Relaxed structures from a DFT study of these cases:
- an O vacancy with 2 N in place of 2 O beside it near the interface of amorphous ZrO2 on amorphous Al2O3
- an O vacancy near the interface of amorphous ZrO2 on amorphous Al2O3

They can include metastable forms and reference structures, such as a clean host or a free molecule. Learned potentials proposed many of the starting structures, and made any amorphous part.

A periodic cell (Al52N2O155Zr40, charge +3, net moment 1 μB), relaxed in HSE06:
249
Lattice="11 0 0 0 11 0 0 0 23.5601" pbc="T T T"
O 0.674 4.514 0.137
Al 3.257 7.142 0.117
Zr 10.981 6.558 0.153
Zr 4.616 2.237 0.431
Zr 1.068 9.464 0.381
O 9.588 3.086 0.507
O 7.016 7.264 0.491
O 2.277 0.132 0.586
O 3.711 5.427 0.581
Zr 8.101 1.769 0.781
O 10.029 8.26 1.039
Zr 7.99 8.908 1.074
Zr 4.431 9.997 1.089
O 1.567 7.561 1.324
O 8.523 10.91 1.373
O 4.311 7.769 1.489
O 0.824 1.929 1.646
O 7.392 5.006 1.553
O 6.255 9.798 1.79
Zr 5.332 5.791 1.889
O 4.292 1.059 1.998
O 4.966 3.674 2.017
Zr 10.957 3.768 2.094
O 10.174 5.829 2.093
O 0.699 9.825 2.37
O 6.906 1.616 2.477
Zr 2.059 0.592 2.745
O 3.279 9.846 2.776
O 1.614 4.27 2.983
Zr 10.628 8.058 3.007
O 8.478 8.929 3.12
Zr 8.295 5.339 3.312
Zr 2.975 7.905 3.309
O 3.926 6.114 3.413
O 6.674 6.689 3.375
Zr 7.358 10.802 3.418
O 9.466 3.583 3.508
Zr 5.205 2.393 3.572
O 1.225 7.05 3.946
O 9.087 0.683 4.056
O 3.334 1.581 4.127
O 6.932 3.899 4.169
O 0.971 0.771 4.415
O 9.406 6.926 4.369
Zr 2.633 4.881 4.484
O 6.034 9.543 4.476
O 4.433 3.925 4.789
O 6.568 1.344 4.923
Zr 8.352 2.446 4.889
Zr 7.489 7.932 4.852
O 10.91 8.944 4.939
O 3.513 8.263 5.25
Zr 10.377 10.824 5.43
O 1.751 3.37 5.605
O 7.514 5.971 5.732
O 8.443 9.695 5.659
Zr 2.379 1.416 5.916
Zr 5.992 4.593 6.026
Zr 0.004 7.143 5.952
O 1.809 5.951 6.132
Zr 4.828 9.462 6.142
O 9.927 1.801 6.187
O 10.388 5.187 6.289
O 4.197 0.46 6.451
O 7.815 3.49 6.578
O 6.494 8.29 6.634
O 1.306 10.862 6.638
O 4.427 5.687 7.053
O 5.072 3.196 7.281
Zr 0.866 4.086 7.255
Zr 8.639 5.294 7.435
O 9.326 7.388 7.366
Zr 2.958 6.829 7.648
Zr 7.839 9.584 7.578
O 9.953 10.45 7.58
O 0.807 8.02 7.743
O 7.674 0.72 7.812
Zr 5.672 1.353 7.763
O 1.86 2.29 7.88
O 3.533 8.779 7.936
O 5.801 10.199 8.025
Zr 9.524 1.502 8.148
O 6.761 5.186 8.195
O 10.1 3.538 8.275
Zr 0.909 10.052 8.383
O 1.641 5.412 8.535
Zr 5.074 4.475 9.013
O 4.242 0.948 9.219
O 0.108 0.894 9.442
O 9.447 5.676 9.357
Zr 10.158 7.575 9.384
O 6.077 2.666 9.537
O 8.444 8.903 9.465
O 3.838 6.27 9.584
Zr 4.273 9.8 9.559
O 2.276 10.538 9.84
Zr 2.22 1.828 9.863
O 3.344 3.662 9.875
O 8.878 2.1 9.996
O 5.709 8.328 10.034
O 10.986 9.314 10.061
O 0.878 3.499 10.385
Zr 9.665 3.857 10.367
O 1.049 7.112 10.476
Zr 2.078 5.294 10.56
Zr 5.38 1.601 11.041
O 5.668 10.667 10.975
O 5.591 5.048 11.126
Zr 7.238 9.402 11.066
O 3.453 8.664 11.194
Zr 4.797 7.019 11.267
Zr 10.159 0.727 11.401
O 9.638 7.297 11.534
O 3.524 1.729 11.619
O 8.179 4.826 11.579
Zr 1.402 8.925 11.558
O 8.211 0.216 11.825
O 1.141 1.447 11.862
O 10.028 2.75 12.105
Al 0.721 3.221 12.229
Al 6.671 4.186 12.217
O 0.508 5.025 12.158
O 3.166 6.072 12.186
Al 8.286 6.463 12.277
O 6.635 2.43 12.447
N 6.862 7.673 12.386
O 10.878 10.072 12.392
Al 10.799 6.525 12.688
N 6.989 8.853 13.045
Al 2.549 1.33 13.063
O 1.131 7.551 13.169
Al 7.999 1.335 13.36
O 2.06 10.486 13.371
O 1.946 3.161 13.515
O 9.34 5.977 13.657
O 9.763 0.803 13.779
Al 2.712 6.685 13.811
O 6.808 4.826 13.88
O 4.039 0.815 14.007
Al 0.263 10.696 14.057
O 3.51 8.25 14.186
O 6.872 0.394 14.432
O 8.558 2.825 14.378
Al 8.52 4.57 14.431
Al 3.438 10.059 14.46
O 4.439 5.967 14.617
Al 6.789 9.508 14.832
Al 5.402 1.234 15.011
O 0.846 1.258 15.002
Al 10.151 2.136 14.996
Al 1.529 4.035 15.024
Al 5.546 4.759 15.187
O 1.951 5.778 15.202
O 10.728 3.951 15.326
Al 4.795 7.614 15.295
O 6.565 7.601 15.328
O 5.361 2.995 15.403
O 5.066 9.675 15.405
O 10.78 9.734 15.443
O 8.22 9.305 15.847
O 2.846 10.677 16.013
O 8.371 5.265 16.057
O 2.358 3.095 16.227
Al 8.113 7.506 16.229
Al 2.085 1.255 16.29
O 9.895 7.168 16.408
O 9.613 1.308 16.469
Al 10.185 5.306 16.646
Al 9.316 10.509 16.55
Al 0.012 8.527 16.717
O 5.153 0.95 16.799
O 4.188 7.447 16.947
Al 2.245 6.286 17
O 5.83 4.895 17.051
Al 4.295 10.345 17.114
Al 5.501 2.662 17.206
O 1.573 7.948 17.343
O 7.244 2.904 17.542
O 0.689 5.525 17.501
Al 7.61 4.722 17.594
O 7.982 0.068 17.81
Al 8.515 1.731 17.763
O 7.343 7.182 17.8
O 10.304 9.77 17.839
O 2.451 1.485 17.975
Al 2.542 3.328 18.018
O 3.144 5.157 18.042
Al 5.586 7.712 18.023
O 9.55 4.42 18.117
O 5.604 9.492 18.102
O 3.05 10.08 18.447
O 4.392 3.156 18.519
Al 4.834 5.016 18.633
Al 2.143 8.673 18.877
Al 6.98 10.223 18.952
O 1.119 3.545 19.108
Al 0.132 5.063 19.22
O 9.124 2.087 19.339
O 7.586 5.122 19.325
O 5.259 6.625 19.355
Al 2.637 0.495 19.516
Al 7.998 6.951 19.534
Al 10.668 10.393 19.456
O 9.732 6.841 19.684
O 0.822 0.643 19.791
Al 8.796 3.853 19.812
O 7.655 8.832 19.759
O 0.666 8.995 19.818
O 1.121 6.244 20.162
O 3.009 7.942 20.201
O 6.645 0.445 20.255
O 2.705 2.047 20.449
Al 0.937 2.338 20.396
O 5.254 4.451 20.414
Al 0.01 7.561 20.602
O 9.393 10.789 20.571
Al 8.222 1.289 20.711
Al 3.916 3.246 20.66
O 10.255 4.231 20.743
O 3.675 10.659 20.83
O 7.799 3.044 21.06
Al 2.659 6.333 21.051
Al 5.652 6.085 21.173
O 7.215 6.949 21.218
O 2.928 4.55 21.393
Al 3.907 8.892 21.429
Al 5.233 0.28 21.468
Al 7.19 8.682 21.459
O 5.019 2.235 21.62
O 5.612 9.38 21.681
Al 6.346 3.453 21.858
O 4.277 6.964 21.962
O 0.412 2.411 22.108
O 0.04 8.069 22.305
Al 9.468 10.619 22.33
O 8.402 1.003 22.472
Al 10.305 3.852 22.552
O 6.308 5.062 22.572
O 8.352 9.285 22.618
O 1.907 6.37 22.702
O 9.359 5.502 22.935
O 3.077 8.924 23.097
O 0.013 10.945 23.067
Al 2.451 4.553 23.157
O 5.061 0.34 23.25
Al 1.235 1.522 23.483
O 6.545 2.704 23.504
O 2.742 2.776 23.451
Al 7.676 5.736 23.469

A periodic cell (Al52N2O155Zr40, charge +2), relaxed in HSE06:
249
Lattice="11 0 0 0 11 0 0 0 23.5601" pbc="T T T"
O 0.672 4.517 0.134
Zr 10.978 6.562 0.148
Al 3.236 7.148 0.127
Zr 4.619 2.246 0.436
Zr 1.066 9.472 0.388
O 9.583 3.09 0.507
O 7.026 7.267 0.484
O 2.273 0.143 0.582
O 3.703 5.437 0.581
Zr 8.099 1.773 0.778
O 10.039 8.266 1.042
Zr 7.996 8.908 1.084
Zr 4.431 10.002 1.081
O 1.58 7.56 1.302
O 8.523 10.915 1.368
O 4.317 7.779 1.481
O 0.82 1.941 1.646
O 7.389 5.014 1.576
O 6.257 9.8 1.783
Zr 5.33 5.808 1.897
O 4.298 1.07 1.996
O 4.966 3.685 2.012
Zr 10.95 3.787 2.105
O 10.187 5.843 2.094
O 0.709 9.818 2.37
O 6.903 1.63 2.47
Zr 2.056 0.606 2.748
O 3.282 9.865 2.758
O 1.601 4.28 2.997
Zr 10.634 8.041 3.018
O 8.482 8.941 3.125
Zr 2.982 7.925 3.311
Zr 8.273 5.348 3.361
O 3.925 6.13 3.41
O 6.668 6.711 3.375
Zr 7.348 10.815 3.409
O 9.46 3.591 3.518
Zr 5.199 2.419 3.581
O 1.244 7.036 3.94
O 9.075 0.671 4.069
O 3.322 1.608 4.117
O 6.921 3.899 4.178
O 0.966 0.77 4.41
O 9.418 6.934 4.368
Zr 2.62 4.915 4.498
O 6.057 9.561 4.485
O 4.428 3.958 4.785
O 6.562 1.351 4.918
Zr 8.352 2.443 4.9
Zr 7.502 7.952 4.873
O 10.931 8.938 4.939
O 3.519 8.32 5.212
Zr 10.372 10.812 5.45
O 1.764 3.391 5.612
O 7.551 5.957 5.691
O 8.468 9.669 5.701
Zr 2.372 1.426 5.916
Zr 5.982 4.621 6.044
Zr 0.019 7.147 5.979
O 9.922 1.789 6.189
O 1.826 5.975 6.162
Zr 4.831 9.489 6.151
O 10.411 5.181 6.283
O 4.187 0.485 6.43
O 7.821 3.484 6.584
O 6.495 8.287 6.643
O 1.29 10.873 6.636
O 4.436 5.732 7.058
O 5.073 3.232 7.272
Zr 0.89 4.102 7.276
Zr 8.664 5.283 7.438
O 9.354 7.362 7.366
Zr 7.828 9.579 7.626
O 9.951 10.45 7.602
Zr 2.972 6.846 7.722
O 7.681 0.724 7.827
Zr 5.686 1.399 7.752
O 0.823 8.026 7.758
O 1.854 2.3 7.874
O 3.545 8.809 7.93
O 5.795 10.23 7.985
Zr 9.525 1.501 8.157
O 6.774 5.223 8.152
O 10.109 3.536 8.277
Zr 0.915 10.065 8.395
O 1.665 5.407 8.564
Zr 5.096 4.552 9.051
O 4.253 1.012 9.184
O 0.101 0.9 9.45
O 9.456 5.666 9.362
Zr 10.165 7.574 9.404
O 6.123 2.716 9.498
O 8.439 8.85 9.478
O 3.862 6.307 9.614
Zr 4.285 9.852 9.562
O 2.296 10.62 9.776
Zr 2.237 1.842 9.856
O 3.388 3.667 9.875
O 8.886 2.093 10.016
O 5.707 8.397 10.035
O 0.021 9.307 10.073
O 0.906 3.525 10.403
Zr 9.688 3.845 10.374
O 1.095 7.102 10.482
Zr 2.16 5.326 10.599
O 5.738 10.771 10.866
Zr 5.396 1.674 10.997
O 5.606 5.046 11.109
O 3.436 8.77 11.195
Zr 7.216 9.406 11.165
Zr 10.184 0.719 11.411
Zr 4.92 7.158 11.404
O 9.732 7.26 11.548
O 3.537 1.721 11.61
O 8.226 4.809 11.594
Zr 1.419 8.888 11.595
O 8.238 0.162 11.868
O 1.16 1.434 11.854
O 10.065 2.751 12.113
Al 0.762 3.212 12.235
Al 6.69 4.212 12.203
O 0.619 5.014 12.25
O 3.224 6.124 12.211
Al 8.342 6.468 12.261
N 6.868 7.497 12.262
O 6.671 2.443 12.418
O 10.887 10.068 12.402
Al 10.837 6.483 12.735
N 6.378 8.73 12.894
Al 2.575 1.305 13.049
O 1.137 7.545 13.201
Al 7.996 1.333 13.355
O 2.053 10.488 13.395
O 1.973 3.105 13.537
O 9.365 5.95 13.671
O 9.772 0.805 13.78
Al 2.718 6.665 13.833
O 6.8 4.799 13.887
O 4.04 0.793 14.014
Al 0.265 10.696 14.068
O 3.445 8.237 14.258
O 6.845 0.371 14.375
O 8.556 2.813 14.382
Al 8.507 4.557 14.42
Al 3.432 10.041 14.473
O 4.428 5.955 14.63
Al 6.718 9.433 14.666
O 0.823 1.244 15.049
Al 5.405 1.212 15.008
Al 10.147 2.126 15.006
Al 1.534 4.006 15.023
Al 5.541 4.747 15.18
O 1.944 5.75 15.212
O 10.739 3.926 15.343
Al 4.791 7.612 15.288
O 6.564 7.552 15.296
O 5.354 2.978 15.402
O 5.056 9.651 15.423
O 10.763 9.713 15.433
O 8.18 9.303 15.718
O 2.844 10.674 16.024
O 8.373 5.229 16.057
O 2.369 3.087 16.237
Al 8.094 7.525 16.202
Al 2.087 1.248 16.3
O 9.871 7.163 16.404
O 9.572 1.279 16.455
Al 9.27 10.478 16.499
Al 10.177 5.289 16.639
Al 10.997 8.515 16.711
O 5.151 0.938 16.801
O 4.189 7.43 16.949
Al 2.238 6.275 16.996
O 5.825 4.875 17.052
Al 4.296 10.331 17.11
Al 5.485 2.652 17.203
O 1.563 7.94 17.337
O 7.229 2.88 17.547
O 0.677 5.526 17.504
Al 7.606 4.689 17.581
O 7.95 0.03 17.787
Al 8.488 1.691 17.756
O 7.335 7.212 17.788
O 10.258 9.755 17.818
O 2.448 1.483 17.986
Al 2.535 3.325 18.024
Al 5.576 7.707 18.023
O 9.552 4.401 18.119
O 3.138 5.152 18.05
O 5.58 9.482 18.129
O 3.038 10.074 18.446
O 4.386 3.15 18.532
Al 4.834 5.012 18.633
Al 2.134 8.666 18.868
Al 6.965 10.207 18.956
O 1.113 3.541 19.113
Al 0.12 5.059 19.218
O 9.108 2.067 19.325
O 7.582 5.119 19.302
O 5.256 6.618 19.355
Al 10.647 10.387 19.432
Al 2.629 0.486 19.517
Al 7.991 6.949 19.519
O 9.725 6.827 19.675
O 0.809 0.634 19.784
Al 8.79 3.841 19.797
O 7.659 8.83 19.766
O 0.646 8.988 19.794
O 1.113 6.238 20.16
O 2.996 7.941 20.198
O 6.639 0.439 20.252
Al 0.93 2.328 20.396
O 5.256 4.448 20.419
O 2.695 2.036 20.459
Al 0 7.557 20.592
O 9.386 10.783 20.565
Al 8.213 1.283 20.707
Al 3.912 3.239 20.651
O 10.241 4.22 20.741
O 3.673 10.652 20.828
O 7.787 3.039 21.043
Al 2.654 6.331 21.046
Al 5.649 6.083 21.177
O 7.211 6.943 21.205
O 2.928 4.547 21.387
Al 3.905 8.884 21.427
Al 5.228 0.279 21.466
Al 7.189 8.672 21.465
O 5.016 2.232 21.612
O 5.611 9.376 21.682
Al 6.339 3.456 21.848
O 4.272 6.965 21.954
O 0.409 2.41 22.108
O 0.027 8.066 22.294
Al 9.465 10.617 22.325
O 8.403 1.004 22.466
Al 10.303 3.853 22.553
O 6.311 5.063 22.576
O 8.349 9.285 22.621
O 1.902 6.369 22.692
O 9.355 5.5 22.938
O 3.074 8.929 23.092
O 0.008 10.943 23.065
O 5.063 0.347 23.247
Al 2.45 4.559 23.154
Al 1.236 1.533 23.487
O 6.546 2.707 23.494
O 2.743 2.782 23.452
Al 7.676 5.726 23.49

A periodic cell (Al52N2O155Zr40, charge +1, net moment 1 μB), relaxed in HSE06:
249
Lattice="11 0 0 0 11 0 0 0 23.5601" pbc="T T T"
Zr 10.976 6.568 0.142
Al 3.231 7.134 0.131
O 0.674 4.519 0.163
Zr 1.113 9.475 0.41
Zr 4.612 2.21 0.45
O 2.301 0.156 0.612
O 9.591 3.122 0.559
O 3.657 5.407 0.604
Zr 8.153 1.787 0.838
O 10.107 8.296 1.047
Zr 8.108 9.027 1.045
Zr 4.512 9.941 1.11
O 1.643 7.557 1.286
O 8.639 10.953 1.425
O 7.358 5.294 1.452
O 4.381 7.725 1.451
O 0.856 1.952 1.685
O 6.347 9.811 1.785
Zr 5.24 5.703 1.938
O 4.345 1.035 2.024
O 4.988 3.629 2.009
O 10.194 5.866 2.078
Zr 0.029 3.825 2.167
O 0.741 9.826 2.393
O 6.972 1.583 2.605
O 3.307 9.829 2.72
Zr 2.092 0.586 2.771
O 1.599 4.338 3.139
Zr 10.627 8.067 3.059
O 8.514 8.937 3.106
Zr 8.285 5.381 3.263
Zr 2.951 7.901 3.291
O 3.898 6.108 3.425
O 6.623 6.718 3.377
O 9.476 3.648 3.521
Zr 7.454 10.762 3.526
Zr 5.203 2.333 3.607
O 1.208 7.113 3.948
O 3.314 1.568 4.133
O 6.964 3.957 4.14
O 9.106 0.79 4.159
O 9.358 6.917 4.338
O 1.006 0.726 4.475
O 6.039 9.555 4.454
O 4.451 3.869 4.709
Zr 2.699 4.925 4.677
Zr 7.459 7.916 4.839
Zr 8.372 2.554 4.971
O 10.821 8.965 4.966
O 6.515 1.463 5.143
O 3.453 8.359 5.165
Zr 10.402 10.861 5.493
O 8.387 9.792 5.553
O 1.828 3.357 5.684
O 7.482 6 5.72
Zr 2.362 1.374 5.982
Zr 5.878 4.715 5.986
Zr 10.909 7.149 6.045
Zr 4.8 9.419 6.149
O 1.626 5.888 6.178
O 4.18 0.384 6.299
O 10.03 1.946 6.267
O 10.233 5.183 6.328
O 4.179 5.844 6.468
O 7.76 3.525 6.64
O 6.537 8.31 6.629
O 1.307 10.848 6.774
O 4.923 3.228 7.2
Zr 0.76 4.112 7.243
Zr 5.787 1.381 7.434
O 9.31 7.401 7.432
Zr 8.52 5.35 7.503
O 1.115 8.049 7.454
Zr 7.869 9.654 7.508
O 9.933 10.421 7.521
O 7.805 0.782 7.654
Zr 2.904 6.855 7.673
O 1.626 2.307 7.928
O 5.874 10.319 7.917
O 6.476 5.264 8.009
O 3.808 8.685 7.968
Zr 9.555 1.603 8.223
O 10.033 3.698 8.425
Zr 0.759 9.836 8.421
O 1.593 5.409 8.573
O 4.068 0.979 8.875
Zr 5.146 4.188 9.027
O 6.228 2.385 9.203
O 4.114 6.021 9.417
O 10.993 0.68 9.452
O 8.759 5.644 9.549
O 8.448 9.266 9.481
Zr 4.373 10.024 9.511
Zr 2.366 1.754 9.748
O 3.257 3.625 9.818
O 2.243 10.394 9.752
O 8.993 2.146 10.14
O 5.844 8.47 10.121
O 0.103 8.737 10.088
Zr 9.515 7.46 10.173
O 2.309 7.365 10.322
Zr 2.173 5.311 10.521
Zr 9.683 4.036 10.581
O 0.818 3.715 10.67
O 5.87 10.912 10.727
O 5.698 4.013 11.046
Zr 4.52 7.262 11.029
Zr 5.733 1.856 11.097
Zr 7.38 9.552 11.074
O 10.747 6.066 11.163
Zr 10.255 0.788 11.356
O 3.824 1.59 11.445
O 3.722 9.108 11.396
O 1.403 1.397 11.637
Zr 1.639 8.932 11.55
N 8.509 8.02 11.849
O 8.334 0.201 12.053
O 8.368 4.402 12.082
Al 6.664 4.815 12.212
O 3.376 5.923 12.216
N 6.283 6.659 12.243
O 10.279 2.511 12.35
O 0.03 10.168 12.324
Al 0.945 3.079 12.361
Al 2.828 1.183 12.859
O 6.568 2.032 12.922
Al 10.963 6.222 12.923
O 1.286 7.451 13.041
O 0.83 4.705 13.193
Al 7.821 7.097 13.279
O 2.203 10.472 13.379
Al 8.156 1.181 13.624
O 2.248 2.773 13.558
O 9.334 6.109 13.739
Al 2.966 6.637 13.835
O 4.29 0.661 13.866
O 6.767 4.659 13.991
Al 0.441 10.61 14.038
O 3.741 8.285 14.143
Al 8.548 4.445 14.168
O 9.688 0.396 14.335
Al 5.634 1.629 14.379
O 8.762 2.714 14.397
Al 3.652 10.059 14.459
O 4.6 6.038 14.645
Al 1.592 4.037 14.819
O 7.004 0.665 14.935
O 7.017 7.457 14.876
O 0.824 1.127 15.116
Al 10.246 2.105 15.202
O 2.12 5.776 15.219
Al 5.107 7.709 15.222
Al 5.547 4.734 15.266
O 0.011 9.451 15.3
O 5.222 2.967 15.463
O 10.887 3.812 15.477
O 5.284 9.573 15.646
O 8.502 4.976 15.96
O 8.206 9.51 16.001
O 2.972 10.707 15.963
Al 9.685 10.537 16.055
Al 2.185 1.29 16.234
O 2.393 3.116 16.168
Al 8.182 7.739 16.235
Al 6.715 10.564 16.288
O 9.863 7.154 16.445
Al 10.203 5.153 16.6
O 9.662 1.269 16.671
Al 0.066 8.428 16.735
O 4.395 7.475 16.859
O 5.29 0.701 16.995
O 5.914 4.965 17.023
Al 2.253 6.213 16.971
Al 5.479 2.422 17.183
Al 4.226 10.242 17.194
O 1.644 7.887 17.355
O 7.203 2.811 17.471
Al 7.657 4.582 17.459
O 0.686 5.527 17.48
O 7.321 7.347 17.737
O 10.392 9.86 17.65
Al 8.426 1.61 17.809
O 7.62 0.059 17.884
O 2.535 1.481 17.941
Al 2.589 3.338 17.952
O 3.205 5.157 18.029
Al 5.584 7.712 18.091
O 9.619 4.362 18.152
O 5.551 9.469 18.314
O 4.442 3.131 18.443
O 2.945 10.046 18.451
Al 4.922 4.96 18.581
Al 2.083 8.627 18.906
O 1.193 3.546 19.097
Al 0.141 5.028 19.176
O 7.574 5.102 19.167
Al 6.93 10.152 19.228
Al 10.66 10.436 19.315
O 9.01 2.094 19.351
O 5.268 6.581 19.371
Al 2.639 0.498 19.498
Al 7.96 6.93 19.495
O 9.69 6.8 19.666
O 0.564 8.978 19.747
O 0.823 0.665 19.755
Al 8.788 3.877 19.786
O 7.618 8.739 19.962
O 1.097 6.244 20.134
O 2.973 7.945 20.228
O 6.652 0.462 20.427
Al 0.954 2.36 20.399
O 5.26 4.396 20.395
O 2.721 2.022 20.463
O 9.389 10.831 20.463
Al 10.95 7.543 20.577
Al 3.911 3.236 20.693
O 10.276 4.174 20.734
Al 8.209 1.353 20.769
O 3.711 10.632 20.81
Al 2.626 6.323 21.043
O 7.797 3.127 21.106
Al 5.6 6.023 21.156
O 7.242 6.742 21.202
O 2.917 4.54 21.395
Al 3.925 8.86 21.442
Al 5.232 0.232 21.53
O 4.994 2.248 21.703
O 5.629 9.316 21.741
Al 7.204 8.46 21.759
Al 6.337 3.443 21.928
O 4.256 6.935 21.95
O 0.44 2.423 22.127
Al 9.576 10.682 22.216
O 0.019 8.046 22.274
O 8.57 1.097 22.492
Al 10.296 3.846 22.571
O 6.19 5.048 22.635
O 8.448 9.426 22.595
O 1.891 6.357 22.687
O 9.362 5.51 22.903
O 0.1 10.945 23.015
O 3.091 8.921 23.099
Al 2.43 4.545 23.156
O 5.076 0.318 23.283
Al 7.638 5.866 23.288
Al 1.252 1.531 23.509
O 2.746 2.777 23.47
O 6.573 2.662 23.556
O 7.163 7.559 23.55
